W4S7Se [Cm] by PBE+D3(BJ) → hole effective mass (harmonic mean over directions) 0.662 m_0
Ruddlesden-Popper Sr$_2$ZrO$_4$ [I4/mmm, no. 139], +2.4% biaxial strain in the (001) plane by RPBE → hole effective mass (harmonic mean over directions) 1.604 m_0, strain energy per atom 10.97 meV per atom, avg. in-plane stress (+ = tension) 4.515 GPa